Computed values

1. Tl2TcBr4Cl2 (space group C2/m): r2SCAN+rVV10 electron mass (along b) 1.1 m_e, electron mass (at 8° from c) 1.5 m_e, electron mass (at 8° from the normal to the bc plane) 4.2 m_e
2. Bi2Te3 (space group Pnma): r2SCAN shifted to the HSE06 gap+SOC refractive index at 589 nm (along a) 4.32, refractive index at 589 nm (along b) 4.30, refractive index at 589 nm (along c) 4.73; vs measured: Bi2Te3 (R-3m): refractive index = 9.2; Bi2Te3 (phase not stated): refractive index = 9.2 (single crystal, in the basal plane, over 8-14 um wavelength)